Calculated properties

Crystal, Symmetry, experimental value, Functional, Result
MoCaO4, "P4/nbm, tetragonal", MoCaO4 (I41/a): formation enthalpy = -372.3 kcal/mol (298 K), r²SCAN, formation enthalpy -2.71 eV atom⁻¹
BiOF, "R-3m, rhombohedral", BiOF (P4/nmm): band gap = 3.4 eV, HSE, theoretical minimum direct energy gap 4.526 eV
Ca2SrBa3S6, "Cm, monoclinic", -, r²SCAN, wavenumber of the lowest-lying optical phonon at the Brillouin zone centre (negative if imaginary) 67.77 cm-1; one-third of the trace of the high-frequency dielectric tensor 4.494; mean long-wavelength refractive index 2.120
LaBa2O3F, "P4/nmm, tetragonal", -, GGA-PBEsol, atomic volume 20.1 A^3/atom
PtCuMo, "I4mm, tetragonal", -, GGA-PBEsol, electrical resistivity at 300 K 13.9 micro-ohm cm
GaIn4AsSb4, "R3m, rhombohedral", -, GGA-PBEsol, C33 87.76 GPa; C44 20.34 GPa; Poisson's ratio (Voigt–Reuss–Hill average) 0.290; Vickers hardness (empirical model) 3.407 GPa; polycrystalline P-wave velocity 3.676 km s⁻¹; transverse acoustic velocity vT in polycrystalline form 2.000 km s⁻¹
Cd3SrS4, "P4/mmm, tetragonal", -, LC-ωPBE, theoretical bandgap 6.02 eV
ZnTaZr, "Imma, orthorhombic", -, GGA-PBEsol, polycrystalline P-wave velocity 4.605 km s⁻¹; transverse acoustic velocity vT in polycrystalline form 2.445 km s⁻¹; θD from elastic constants 309.7 K